DFT results

1. KCdSb (space group P4/nmm), +3% biaxial strain in the (001) plane, other dimensions held: PET-OMat-S (machine-learned potential) energy relative to the unstrained cell 8.880 meV/atom, mean in-plane stress, positive in tension 1.308 GPa
2. SrCu2O2 (space group No. 141), +3% equibiaxial strain in (001), other strain components zero: DFT (LDA) energy relative to the unstrained cell 12.45 meV/atom, mean in-plane stress, positive in tension 4.504 GPa
3. cubic SrTiO3, (001)-plane biaxial strain: -4.5%: MACE-MPA-0 (machine-learned potential) energy relative to the unstrained cell 63.13 meV/atom, mean in-plane stress, positive in tension -20.15 GPa
4. WTiNb2O8 (space group No. 6), -1% uniaxial deformation along [001]: PET-OMat-S (machine-learned potential) energy relative to the unstrained cell 0.532 meV/atom, uniaxial stress, positive in tension -1.378 GPa
5. NbCoSn (space group No. 216), (001)-plane biaxial strain: -0.75%: DFT-PBEsol energy relative to the unstrained cell 2.375 meV/atom, mean in-plane stress, positive in tension -2.747 GPa
6. Cu3In2AlO6 (space group C2/m), +4.5% biaxial strain in the (010) plane: DFT-r2SCAN (remark: doubtful: it includes the strain energy of another functional's geometry) energy relative to the unstrained cell 49.67 meV/atom
7. B3 AlP, (111)-plane biaxial strain: +3%: DFT-PBEsol energy relative to the unstrained cell 20.30 meV/atom, mean in-plane stress, positive in tension 5.146 GPa
8. RbSn2AsBr2 (space group P-6m2), +2.25% shear strain between [1-100] and [11-20]: DFT-PBEsol energy relative to the unstrained cell 0.383 meV/atom, shear stress 0.179 GPa
9. BaHf2O5 (space group No. 12), +1.5% uniaxial deformation along [010]: DFT-PBEsol energy relative to the unstrained cell 2.417 meV/atom, uniaxial stress, positive in tension 3.626 GPa
10. LiMgPt4 (space group P-6), +2.4% biaxial strain in the (0001) plane: MACE-MPA-0 (machine-learned potential) energy relative to the unstrained cell 14.98 meV/atom, mean in-plane stress, positive in tension 6.118 GPa
11. Si2CN4 (space group No. 41), +2.4% equibiaxial strain in (001), other strain components zero: DFT-PBEsol (remark: doubtful) energy relative to the unstrained cell 19.66 meV/atom
12. Cs2AuF4 (space group No. 139), +2.4% equibiaxial strain in (001), other strain components zero: PET-MAD-S 1.6 (machine-learned potential) energy relative to the unstrained cell 5.009 meV/atom, mean in-plane stress, positive in tension 1.451 GPa